| Crystal | Space group | System | Method | Remark | Result |
|---|---|---|---|---|---|
| Sr4CaO5 | I4/m | O vacancy, site 2b at 0 0 0.5 | r2SCAN with HSE06 band edges | further charges may be stable | double donor level (2+/+) above Ev 2.44 eV; double donor level (2+/+) below Ec 2.45 eV; donor level (+/0) above Ev 4.01 eV; donor level (+/0) below Ec 0.88 eV |
| alpha-quartz GeO2 | P3121 | P on Ge's site | HSE06 hybrid DFT | the host may rearrange around P_Ge(-1) | transition level (+/−) above Ev 5.34 eV; transition level (+/−) below Ec 0.12 eV |